Simulation summary

| formula | system | theory | remark | Hf 4f7/2 core-level shift with respect to the substrate line [eV] | Hf 4f7/2 core-level shift excluding final-state screening, relative to the same line of the substrate [eV] | final-state term of ΔEB(Hf 4f7/2) relative to the substrate peak [eV] |
|---|---|---|---|---|---|---|
| HfO₂(1̄11) (monoclinic, hydroxylated, 2.3 terminal OH nm⁻² + 2.3 bridging OH nm⁻²) | surface Hf atom (bonded to 6 O, and to N of the adsorbate; 1.5 Å below the adsorbate-free surface's top heavy atom) beside the adsorbed product of the step O-H* + O-Zr(C5H5)(NMe2)2* → (O)2Zr(C5H5)(NMe2)* + HNMe2 (earlier: ZrCp(NMe2)3 binds at O-H and loses NMe2 as HNMe2), coverage 0.76 per nm² | r2SCAN ΔSCF on r2SCAN+rVV10 geometries | its lab check passed, but had no case like this; the product may have lower forms; less sure for a transition metal in a compound | -0.11 | -0.10 | -0.01 |